[LDA] MoReSe4 (Cm) (remark: doubtful: it includes the strain energy of another functional's geometry): energy of formation = -0.44 eV per atom